1. Ba₂MgSn₂ (space group C2/m, monoclinic): PET-OMat-S (machine-learned potential) formation energy -0.6 eV/atom